At the HSE06-D3(BJ)//r²SCAN+rVV10 level, the reaction O-[C6H15Si]* + HfCl4 → O-HfCl3* + [C6H15Si]Cl at a full inhibitor layer of butyl(dimethylamino)dimethylsilane (bound by SiMe2(nBu)(NMe2) + H* → SiC6H15* + C2H7N; 2.1 per nm²) on amorphous SiO$_2$ with 4.1 OH/nm² (1.45 nm² cell) (remark: not checked against measurements; one patch of a glass that a learned potential made; the slab has a lower form) shows a transition-state energy (relative to the separated reactants) of 1.21 eV, an activation barrier (from the adsorbed state) of 2.14 eV, a reaction energy (from the separated reactants to the adsorbed products) of 0.35 eV and a reaction energy (from the separated reactants to the separated products) of 0.72 eV.